First-principles data

With r²SCAN+rVV10, we obtain for a free-standing (110) film of 5 cation layers cut from polar orthorhombic (Pmn21) HfO2 (indexed on a 3.4 × 5.1 × 3.8 Å cell, with 2 × (O replaced by 2 F) on each face per 47 Å² cell) (remark: not checked against measurements) a mean bond length of O bound to 4 cations (at the surface) of 2.19 Å and a mean Bader charge of O bound to 4 cations (at the surface) of -1.34 e.
Calculations on an unsupported 6-cation-layer ZrO$_{2}$ (100) slab cleaved from the monoclinic P21/c phase (after adsorption of 4 H$_{2}$O per 28 Å² on each of the two surfaces) with r²SCAN+rVV10 (remark: not checked against measurements; some molecules are loosely bound and turn easily; sensitive to the arrangement of H) yield a mean bond length of O bound to 4 cations (at the face with the lower vacuum level) of 2.19 Å, a mean Bader charge of O bound to 4 cations (at the face with the lower vacuum level) of -1.36 e, a mean bond length of OH bound to 1 cation (at the face with the lower vacuum level) of 2.03 Å, a mean Bader charge of OH bound to 1 cation (at the face with the lower vacuum level) of -0.66 e, a mean bond length of OH bound to 2 cations (at the face with the lower vacuum level) of 2.14 Å and a mean Bader charge of OH bound to 2 cations (at the face with the lower vacuum level) of -0.67 e.